ferroelectric o-phase (Pca21) Hf₀.₅Zr₀.₅O₂ (001) layer between two grounded W (110) contacts, 8 cation planes thick, ordered alloy, bcc W strained to fit the film, abrupt single-domain model, polarization counted from cubic fluorite, with 1/2 O added for each outermost cation at its top interface, polarized toward the top interface, at the interface that the polarization points toward | r2SCAN+rVV10 (remark: not checked against measurements) | O(film)–W(electrode) contacts per unit interface area 20.2 per nm² | d_min(O_film–W_electrode) 2.07 Å | ⟨d⟩ of O(film)–W(electrode) contacts 2.18 Å | Zr(film)–W(electrode) contacts per unit interface area 15.1 per nm² | d_min(Zr_film–W_electrode) 2.89 Å | ⟨d⟩ of Zr(film)–W(electrode) contacts 3.35 Å